Co2Pd2Ni3 (R3m), (11-20) surface, 6.4 Å film; PBEsol; work function Φ 4.6 eV